crystal  symmetry  case  functional  distance from the Ar atom to its nearest neighbour, C (charge +2) [Å]  distance from the Ar atom to its nearest neighbour, C (charge +1) [Å]  distance from the Ar atom to its nearest neighbour, C (charge 0) [Å]
3C-SiC  F-43m  argon interstitial  hybrid DFT (HSE06)  1.74  1.74  1.74